DFT results

We ran HSE06 hybrid DFT on hexagonal Mg3BAsO3 in #194 and found that its calculated lowest direct band-gap energy E_dir is 1.505 eV. We ran r2SCAN meta-GGA on rhombohedral Mg4ZnO5 in #166 (at 12 GPa) and found that its average volume per atom is 8.8 Å³/atom.